LDA predicts that the (110) surface of MgAuIn (F-43m) (11.4 Å film) has a work function of 4.05 eV. SCAN+rVV10 gives the (10-10) surface of LaPdHg (P-62m) (6.7 Å film) a work function of 3.09 eV.